Task: estimate the r2SCAN result for TiW (010) (space group Cmmm, no. 65) (11.3 Å thick).
Answer: density of states N(E) averaged over approximately E$_F$ ± 0.2 eV 1.303 states/eV per atom